Computed values

Within r2SCAN meta-GGA, CoAl (space group Pm-3m, #221) (stretched along [110], otherwise unconstrained) (remark: run without spin, though a magnetic state lies lower at the highest stress; past the first instability in r2SCAN) is found to have a bond distance r_Co–Al (bond with the largest elongation, ε_tensile = 12.5%) of 2.631 Å, a bond distance r_Co–Al (bond with the largest elongation, ε_tensile = 15%) of 2.672 Å, a bond distance r_Co–Al (bond with the largest elongation, ε_tensile = 17.5%) of 2.713 Å, a bond distance r_Co–Al (bond with the largest elongation, ε_tensile = 20%) of 2.755 Å, a bond distance r_Co–Al (bond with the largest elongation, ε_tensile = 22.5%) of 2.798 Å and a bond distance r_Co–Al (bond with the largest elongation, ε_tensile = 25%) of 2.840 Å.